Computed values

We ran r2SCAN on ordered Hg<sub>0.375</sub>Cd<sub>0.625</sub>S<sub>0.875</sub>Se<sub>0.125</sub> (space group P3m1, No. 156) and found that its hole mass (harmonic mean over directions) is 0.240 m_e.
We ran PBEsol on beta-NaC<sub>2</sub>N<sub>3</sub> (remark: doubtful) and found that its hole mass (harmonic mean over directions) is 4.468 m_e.